TASK predicts that C$_6$HI$_2$N$_3$O$_6$ (C2) (at 1.5 gigapascals) (remark: doubtful) has a hole effective mass (harmonic mean over directions) of 2.316 m_e. MS0 predicts that FeNb$_2$S$_6$ (Cm) (remark: doubtful) has a hole effective mass (harmonic mean over directions) of 1.810 m_e. r²SCAN predicts that RbLiGeF6 (P312) (remark: doubtful) has a hole effective mass (harmonic mean over directions) of 7.915 m_e. rVV10 predicts that POF (P2$_1$) (remark: doubtful) has a hole effective mass (harmonic mean over directions) of 1.138 m_e. LDA predicts that RuN3O3Cl (P63mc) has a hole effective mass (harmonic mean over directions) of 2.179 m_e. r²SCAN+D3(BJ) predicts that C$_4$H$_3$IN$_2$ (Pnma) has a hole effective mass (harmonic mean over directions) of 1.874 m_e. GGA-PBEsol gives TlGaCl$_6$ (C2) (remark: doubtful) a hole effective mass (harmonic mean over directions) of 2.505 m_e. r²SCAN+D3(BJ) gives Ca$_2$CdO$_3$ (Immm) (remark: doubtful) a hole effective mass (harmonic mean over directions) of 1.145 m_e. r²SCAN+D4 gives GaBN$_2$ (P$\bar{6}$m2) (at 3 gigapascals) (remark: doubtful) a hole effective mass (harmonic mean over directions) of 0.513 m_e. r²SCAN predicts that a free-standing 2D crystal of WMo$_2$S$_6$ has a hole effective mass (harmonic mean over directions) of 4.530 m_e. GGA-PBEsol predicts that Cu$_2$SiSe$_3$ (P2$_1$/c) has a hole effective mass (harmonic mean over directions) of 1.041 m_e. r²SCAN+D3(BJ) gives elemental selenium (C2/c) (remark: doubtful: the cell may not be fully relaxed) a hole effective mass (harmonic mean over directions) of 1.541 m_e. Experiment gives Se (trigonal, P3121) a hole mass of 1.4 m_e (density-of-states). MS1 gives Cd$_2$Mg$_5$S$_4$Se$_3$ (R3m) a hole effective mass (harmonic mean over directions) of 0.513 m_e. r²SCAN gives PbCd4S5 (Imm2) a hole effective mass (harmonic mean over directions) of 2.561 m_e. LDA predicts that Ge$_2$N$_2$O (Cmc2$_1$) ([100], [010] shear strain component = +1.12%) (remark: doubtful) has a hole effective mass (harmonic mean over directions) of 1.490 m_e. GGA-PBEsol predicts that Tl$_4$O$_5$Te (I4/m) has a hole effective mass (harmonic mean over directions) of 0.862 m_e. GAM gives bismuth diselenide (P$\bar{1}$) (at 1 gigapascals) a hole effective mass (harmonic mean over directions) of 0.334 m_e. GGA-PBEsol gives BeO (P42/mnm) (+2% biaxial strain in the (100) plane) a hole effective mass (harmonic mean over directions) of 1.934 m_e, an optical transition energy (median) of 13.45 eV, an E(ε) − E(0) of 6.993 meV per atom and a mean in-plane stress σ$_∥$ (positive = tensile) of 7.981 GPa. r²SCAN gives Ca3V2O8 (C2) (on the lattice of Sr3V2O8) (remark: doubtful) a hole effective mass (harmonic mean over directions) of 4.600 m_e. GGA-PBEsol gives Sr$_2$Ca$_2$AsBiO (I4mm) ((110) biaxial strain, ε = +3%) (remark: doubtful) a hole effective mass (harmonic mean over directions) of 0.270 m_e. r²SCAN+rVV10 gives C$_{10}$H$_8$ClN$_3$ (P$\bar{1}$) a hole effective mass (harmonic mean over directions) of 4.156 m_e. SCAN gives copper aluminium diselenide (P4$_2$/m) a hole effective mass (harmonic mean over directions) of 0.958 m_e. GGA-PBEsol gives CaLi$_4$Sb$_2$ (R$\bar{3}$m) a hole effective mass (harmonic mean over directions) of 0.267 m_e. AM05+U gives LiCdBN$_2$ (I$\bar{4}$m2) (keeping the LiMgBN$_2$ lattice) a hole effective mass (harmonic mean over directions) of 0.859 m_e, a c$_{11}$ of 133.4 GPa, a c$_{12}$ of 148.3 GPa, a c$_{13}$ of 147.3 GPa and a c$_{33}$ of 206.4 GPa. r²SCAN+rVV10 gives C$_2$N$_4$O$_4$S$_3$ (C2/c) (at 3 gigapascals) a hole effective mass (harmonic mean over directions) of 2.127 m_e. PBEsol+D3(BJ) predicts that C$_8$H$_{12}$ (C2/c) (at 4 gigapascals) has a hole effective mass (harmonic mean over directions) of 4.351 m_e. LDA gives MgNa$_2$SnTe$_4$ (I$\bar{4}$) a hole effective mass (harmonic mean over directions) of 0.439 m_e. r²SCAN gives Cd$_3$ZnTe$_2$Se$_2$ (Pm) (P1 atomic arrangement with 58% mixed pairs) a hole effective mass (harmonic mean over directions) of 0.234 m_e. r²SCAN predicts that La$_2$TiNiO$_6$ (R$\bar{3}$) (remark: doubtful) has a hole effective mass (harmonic mean over directions) of 0.896 m_e. vdW-DF-cx predicts that MgZn$_3$Te$_4$ (P3m1) has a hole effective mass (harmonic mean over directions) of 0.255 m_e. WC gives PbZn5S5Se (P3m1) a hole effective mass (harmonic mean over directions) of 0.531 m_e. LMBJ gives Ba2AlAgO4 (P4/mmm) (remark: doubtful) a hole effective mass (harmonic mean over directions) of 1.226 m_e.